{"compound": "beta-Si3N4", "space_group": "No. 176", "system": "phosphorus on the nitrogen site (P_N), 6h N site, q = -2, P off-site, no free-carrier scattering, 1×10²⁰ cm⁻³", "method": "r2SCAN + T-matrix and Boltzmann transport", "remark": "this method missed its lab check on dopants that give free carriers; the defect's scattering is probably a little low; this method makes the pure crystal's conductivity far too high", "defect contribution to the mean phonon scattering rate at 2 THz [ns⁻¹]": 0.81, "defect contribution to the mean phonon scattering rate at 3 THz [ns⁻¹]": 11, "defect contribution to the mean phonon scattering rate at 4 THz [ns⁻¹]": 62, "defect contribution to the mean phonon scattering rate at 6 THz [ns⁻¹]": 200, "defect contribution to the mean phonon scattering rate at 8 THz [ns⁻¹]": 210, "defect contribution to the mean phonon scattering rate at 12 THz [ns⁻¹]": 200}